Within transition-state theory on r2SCAN+rVV10, HfCl4 adsorbed on a full inhibitor layer of acetic acid (bound by AcOH + OH* → C2H3O2* + H2O; 0.7 per nm²) on methylated a-SiO2 (SiOCH model) with 2.8 Si-CH3 and 1.4 OH per nm² (slab cell with a surface area of 1.45 nm²) (remark: not checked against measurements; one patch of a glass that a learned potential made; the slab may have a lower form; with estimated vibrations) is found to have an Arrhenius activation energy E_a,des for desorption of the intact molecule, T = 250 °C of 0.99 eV, a log₁₀ of the Arrhenius prefactor for desorption of the intact molecule, in s⁻¹, at 250 °C of 17.1, a log10 of the first-order rate constant for molecular desorption in s⁻¹ at 150 °C of 5.3, a log10 of the first-order rate constant for molecular desorption in s⁻¹ at 250 °C of 7.6 and a log10 of the first-order rate constant for molecular desorption in s⁻¹ at 350 °C of 9.1.
ZrCl4 adsorbed on a full inhibitor layer of butanethiol (bound by BuSH → C4H9* + S* + ½ H2; 2.7 per nm²), less one molecule per cell, on bare tungsten(110) (slab cell with a surface area of 1.48 nm²) was studied in transition-state theory on r2SCAN+rVV10 (remark: not checked against measurements; with estimated vibrations), where its Arrhenius activation energy E_a,des for desorption of the intact molecule, T = 250 °C equals 2.46 eV, its log₁₀ of the Arrhenius prefactor for desorption of the intact molecule, in s⁻¹, at 250 °C equals 17.7, its log10 of the first-order rate constant for molecular desorption in s⁻¹ at 150 °C equals -11.7, its log10 of the first-order rate constant for molecular desorption in s⁻¹ at 250 °C equals -6.0 and its log10 of the first-order rate constant for molecular desorption in s⁻¹ at 350 °C equals -2.2.
Within transition-state theory on ωB97M-V//r2SCAN+rVV10, (cyclopentadienyl)tris(dimethylamido)hafnium adsorbed on a full inhibitor layer of acetic acid (bound by AcOH + NH2* → C2H3O2* + NH3; 4.3 per nm²) on amorphous Si3N4, surface groups: 4.3 NH2/nm² + 4.3 NH/nm² (slab cell with a surface area of 1.16 nm²) (remark: not checked against measurements; one patch of a glass that a learned potential made; the slab has a lower form; with estimated vibrations) is found to have an Arrhenius activation energy E_a,des for desorption of the intact molecule, T = 250 °C of 0.89 eV, a log10 of the first-order rate constant for molecular desorption in s⁻¹ at 150 °C of 8.5, a log10 of the first-order rate constant for molecular desorption in s⁻¹ at 250 °C of 10.6 and a log10 of the first-order rate constant for molecular desorption in s⁻¹ at 350 °C of 11.9.
Bis(tert-butylimido)bis(dimethylamido)molybdenum adsorbed on a full inhibitor layer of acetylacetone (enol) (bound by Hacac + OH* → C5H7O2* + H2O; 3.6 per nm²), less one molecule per cell, on amorphous Al2O3 surface with an OH density of 7.2 nm⁻² (slab cell with a surface area of 1.11 nm²) was studied in transition-state theory on optB88-vdW//r2SCAN+rVV10 (remark: not checked against measurements; crowded by its periodic images; one patch of a glass that a learned potential made; the slab has a lower form; with estimated vibrations), where its Arrhenius activation energy E_a,des for desorption of the intact molecule, T = 250 °C equals 1.36 eV, its log10 of the first-order rate constant for molecular desorption in s⁻¹ at 150 °C equals 3.5, its log10 of the first-order rate constant for molecular desorption in s⁻¹ at 250 °C equals 6.7 and its log10 of the first-order rate constant for molecular desorption in s⁻¹ at 350 °C equals 8.7.
Dimethylbis(methylcyclopentadienyl)hafnium adsorbed on a full inhibitor layer of (dimethylamino)trimethylsilane (bound by SiMe3(NMe2) + H* → SiC3H9* + C2H7N; 2.5 per nm²) on amorphous HfO2 surface with an OH density of 6.7 nm⁻² (slab cell with a surface area of 1.19 nm²) was studied in transition-state theory on r2SCAN+rVV10 (remark: not checked against measurements; one patch of a glass that a learned potential made; with estimated vibrations), where its Arrhenius activation energy E_a,des for desorption of the intact molecule, T = 250 °C equals 0.63 eV, its log₁₀ of the Arrhenius prefactor for desorption of the intact molecule, in s⁻¹, at 250 °C equals 18.4, its log10 of the first-order rate constant for molecular desorption in s⁻¹ at 150 °C equals 10.8 and its log10 of the first-order rate constant for molecular desorption in s⁻¹ at 250 °C equals 12.3.
Bis(diethylamino)silane adsorbed on bare ruthenium(0001) (slab cell with a surface area of 1.57 nm²) was studied in transition-state theory on optB88-vdW//r2SCAN+rVV10 (remark: not checked against measurements), where its Arrhenius activation energy E_a,des for desorption of the intact molecule, T = 250 °C equals 1.41 eV, its log10 of the first-order rate constant for molecular desorption in s⁻¹ at 150 °C equals 2.6, its log10 of the first-order rate constant for molecular desorption in s⁻¹ at 250 °C equals 5.8, its log10 of the first-order rate constant for molecular desorption in s⁻¹ at 350 °C equals 8.0 and its log10 of the first-order rate constant for molecular desorption in s⁻¹ at 450 °C equals 9.5.
Bis(ethylcyclopentadienyl)ruthenium adsorbed on amorphous Ta2O5 surface with an OH density of 4.7 nm⁻² (slab cell with a surface area of 1.27 nm²) was studied in transition-state theory on optB88-vdW//r2SCAN+rVV10 (remark: not checked against measurements; one patch of a glass that a learned potential made; the slab has a lower form), where its Arrhenius activation energy E_a,des for desorption of the intact molecule, T = 250 °C equals 1.43 eV, its log10 of the first-order rate constant for molecular desorption in s⁻¹ at 150 °C equals 0.7, its log10 of the first-order rate constant for molecular desorption in s⁻¹ at 250 °C equals 4.0, its log10 of the first-order rate constant for molecular desorption in s⁻¹ at 350 °C equals 6.2 and its log10 of the first-order rate constant for molecular desorption in s⁻¹ at 450 °C equals 7.8.